r2SCAN predicts that NiRh3Al4 (P4/mmm) has a mean atoms-in-molecules (AIM) basin volume for Ni of 17.3 Å³, a mean atoms-in-molecules (AIM) basin volume for Rh of 21.5 Å³ and a mean atoms-in-molecules (AIM) basin volume for Al of 5.3 Å³. r2SCAN predicts that YH$_3$ (P6$_3$cm) has a mean atoms-in-molecules (AIM) basin volume for Y of 13.7 Å³ and a mean atoms-in-molecules (AIM) basin volume for H of 8.2 Å³.